{"formula": "Mn2Pt9Sn", "sg": "P4/mmm", "xc": "r2SCAN meta-GGA", "calculated energy gap including spin-orbit interaction [eV]": 0.00}
{"formula": "TiTa3C2As2", "sg": "P3m1, #156", "xc": "r2SCAN meta-GGA", "calculated energy gap including spin-orbit interaction [eV]": 0.00}
{"formula": "Ni2Pt6Ga", "sg": "C2/m", "xc": "r2SCAN meta-GGA", "calculated energy gap including spin-orbit interaction [eV]": 0.00}
{"formula": "ytterbium magnesium antimonide (YbMg2Sb2)", "sg": "P-3m1, #164", "xc": "r2SCAN+rVV10", "calculated energy gap including spin-orbit interaction [eV]": 0.00}
{"formula": "ZrPdSn intermetallic", "sg": "Pnma, #62", "xc": "HSE06 hybrid DFT", "calculated energy gap including spin-orbit interaction [eV]": 0.00}
{"formula": "PdAu2In3 intermetallic", "sg": "Cmmm, #65", "xc": "r2SCAN meta-GGA", "calculated energy gap including spin-orbit interaction [eV]": 0.00}
{"formula": "PdSbTe4", "sg": "P2/m, #10", "xc": "r2SCAN+rVV10", "calculated energy gap including spin-orbit interaction [eV]": 0.00}
{"formula": "Sc4Sb3As", "sg": "Cmmm", "xc": "HSE06 hybrid DFT", "calculated energy gap including spin-orbit interaction [eV]": 0.00}
{"formula": "AmZn5 intermetallic", "sg": "P6/mmm, #191", "xc": "r2SCAN meta-GGA", "calculated energy gap including spin-orbit interaction [eV]": 0.00}
{"formula": "vanadium molybdenum iridium silicide (VMoIrSi)", "sg": "F-43m, #216", "xc": "HSE06 hybrid DFT", "calculated energy gap including spin-orbit interaction [eV]": 0.00}
{"formula": "scandium iron tin boride (Sc2Fe5SnB2)", "sg": "P4/mbm, #127", "xc": "r2SCAN meta-GGA", "calculated energy gap including spin-orbit interaction [eV]": 0.00}
{"formula": "Li2Ag2Au2InAl", "sg": "P-4m2, #115", "xc": "r2SCAN meta-GGA", "calculated energy gap including spin-orbit interaction [eV]": 0.00}